Calculated properties

* K2Na2HgAs2 in R-3m, (11-20) facet, slab thickness = 8.0 Å: PET-OMAD-S (machine-learned potential) surface energy per unit area 0.27 J/m²
* MgHg3S3Se in R3m, (11-20) facet, slab thickness = 8.3 Å: r2SCAN surface energy per unit area 0.28 J/m²
* WNiSi in Pnma, (001) facet, slab thickness = 3.5 Å: r2SCAN+rVV10 (remark: doubtful: it includes the strain energy of another functional's geometry) surface energy per unit area 2.79 J/m²
* Rb3AuSn4 in Pmmn, (100) facet, slab thickness = 17.7 Å: LDA (remark: doubtful: it includes the strain energy of another functional's geometry) surface energy per unit area 0.34 J/m²
* Sc4CoPd2Zn in R-3m, (10-10) facet, slab thickness = 5.3 Å: mBEEF (remark: doubtful: it includes the strain energy of another functional's geometry) surface energy per unit area 1.48 J/m²
* Sc3Se2S in Immm, (001) surface, 11.4 Å film: HSE06 (remark: doubtful: it includes the strain energy of another functional's geometry) surface energy per unit area 0.67 J/m²
* D019 Fe3Ga in P63/mmc, (10-10) surface, 8.8 Å film: HSE06 (remark: doubtful: it includes the strain energy of another functional's geometry) surface energy per unit area 1.53 J/m²
* Bi2Sb2Te3 in R-3m, (11-20) facet, slab thickness = 8.7 Å: HISS (remark: doubtful: it includes the strain energy of another functional's geometry) surface energy per unit area 0.31 J/m²